Pd2CaAs2 (100) surface (space group I4/mmm, tetragonal), 8.6 Å film by LDA (remark: doubtful: it includes the strain energy of another functional's geometry) → surface energy per unit area 1.09 J m-2